Simulation summary

At the harmonic transition-state theory on optB88-vdW//rev-vdW-DF2 level, the reaction RuO(cymene)* → Ru(cymene)* + O* on Ru(10-11) (cymene: p-cymene) (remark: the same calculation in rev-vdW-DF2 missed its lab check on barriers; an adsorbate's ring lies on the surface, and has nearly left its metal) shows a log10 of the forward rate constant in s⁻¹ (200 °C) of 9.3, a log10 of the forward rate constant in s⁻¹ (300 °C) of 10.0 and a log10 of the forward rate constant in s⁻¹ (400 °C) of 10.5. According to harmonic transition-state theory on optB88-vdW//rev-vdW-DF2, the reaction RhCp(CO)2* → Rh(cyclo[CCHCHCHCH])(CO)2* + H* on Rh(111) precovered with 7.6 CO per nm² (slab area 1.57 × 10⁻¹⁴ cm² per cell) (remark: the same calculation in rev-vdW-DF2 missed its lab check on clean surfaces' barriers; may be too fast, as any rise to the separated fragments isn't counted) has a log10 of the forward rate constant in s⁻¹ (200 °C) of 0.1, a log10 of the forward rate constant in s⁻¹ (300 °C) of 2.3, a log10 of the forward rate constant in s⁻¹ (400 °C) of 3.8 and a log10 of the reaction probability per collision from the gas (300 °C, if the layer doesn't block it) of 0.0. At the harmonic transition-state theory on r2SCAN+rVV10//rev-vdW-DF2 level, N2H4(ad) → NH2NH(ad) + H(ad) on EtCp/Ir(111) (EtCp precoverage 1.2 × 10¹⁴ cm⁻²) (slab area 1.61 × 10⁻¹⁴ cm² per cell) (remark: the same calculation in rev-vdW-DF2 missed its lab check on clean surfaces' barriers) shows a log10 of the forward rate constant in s⁻¹ (200 °C) of 6.1, a log10 of the forward rate constant in s⁻¹ (300 °C) of 7.1, a log10 of the forward rate constant in s⁻¹ (400 °C) of 7.8 and a log10 of the backward rate constant in s⁻¹ (300 °C, per site at unit coverages) of 5.0. According to harmonic transition-state theory on rev-vdW-DF2, the reaction SiHCH3* → CH3* + SiH* on Co/Si-terminated CoSi2(110) (remark: this method missed its lab check on barriers) has a log10 of the forward rate constant in s⁻¹ (200 °C) of 2.8, a log10 of the forward rate constant in s⁻¹ (300 °C) of 4.5, a log10 of the forward rate constant in s⁻¹ (400 °C) of 5.7 and a log10 of the backward rate constant in s⁻¹ (300 °C, per site at unit coverages) of 4.3.